r2SCAN predicts that In segregated to the coincidence interface between Mo(110) and Si-terminated 3C-SiC(111) (most stable solute position, Γ = 1/0.84 atoms/nm², 6:5 interface supercell, twisted by 19.5°, SiC lattice strained 2.3% and 0.2%) (remark: an idealized interface, with no sites tried inside the SiC) has a closest In-Mo separation at the solute atom of 2.75 angstrom, a Bader charge of solute In of -0.12 e, a m_Hirshfeld of the In solute of 0.00 Bohr magnetons and a Voronoi polyhedral volume of the In solute atom of 16.9 Å3.